Simulation summary

MoRh4Pt4 [I4/mmm] was studied in DFT (r2SCAN), where its density of states within about 0.4 eV of the Fermi energy equals 0.934 states/eV per atom.

Within TM, a neutral Se vacancy defect (site 1 of 3) in Pb₅SSe₃Te [Cm, #8] (periodic cell with 30 atoms) is found to have a computed largest gap near EF of 0.370 eV and a computed gap between the highest occupied and lowest unoccupied levels of 0.370 eV.

A neutral Cd vacancy defect (next to 4 Te) in Cd₆STe₅ [C222, #21] (relative to the pure elements, supercell of 24 atoms) was studied in vdW-DF2 (remark: doubtful: it includes the strain energy of another functional's geometry), where its formation energy E_f equals 1.4 eV.

A (100)-oriented film of YFe₄Ge₂ (approximately 7 Å thick) was studied in PBEsol+DMFT, where its largest persistent d-electron local moment in the paramagnet equals 1.788 Bohr magnetons and its maximum short-time (τ = 0) d-shell moment equals 2.351 Bohr magnetons.

As substituting for S (site 2 of 5) in NbW2S5Te [Cm] (6.67% As) was studied in DFT (r2SCAN), where its density of states within about 0.4 eV of the Fermi energy equals 0.434 states/eV per atom.

BaLa₈Ir₄ (110) [C2/m, #12] (12.3-Å-thick slab) was studied in DFT (PBEsol), where its surface energy equals 0.9 J/m².

Within DFT (PBEsol), the (001) surface of Au2Ag [I4/mmm] (6.1 Å film) is found to have a density of states within about 0.2 eV of the Fermi energy of 0.311 states/eV per atom.

Within DFT (PBEsol), the (11-20) surface of AgSn2Sb [R-3m] (4.2 Å film) is found to have a density of states within about 0.2 eV of the Fermi energy of 0.440 states/eV per atom.